Simulation summary

r2SCAN meta-GGA gives a substitutional gallium impurity at the zinc site (GaZn) (site 3 of 3) in Sr5Zn6 in C2/m (1 out of 18) a lattice constant a of 4.562 Å, a lattice constant b of 31.79 Å, a c-axis length of 4.511 Å, an average distance from the dopant site to its 3 nearest neighbors of 2.570 Å and a volume change per atom of 0.041 %.
DFT (PBEsol) gives SnS2 in I4_1/amd a lattice constant a of 7.326 Å and a c-axis length of 10.34 Å.